Simulation summary

Al,Cl-codoped polar orthorhombic ZrO2 (Pca2₁) with Al on 3.12% of cation sites and Cl on 1.56% of anion sites, cell relaxed to zero stress, single Zr31AlO63Cl SQS, lowest-energy polarization inversion path found with no imposed uniformity, 32 f.u. | r²SCAN+rVV10 (remark: not checked against measurements) | energy barrier for polarization reversal 34.0 meV per formula unit